vdW-DF2 run on TiAl3-type Pd3In (space group I4/mmm) finished: lowest zone-centre optic mode frequency (negative when imaginary) = 104.0 1/cm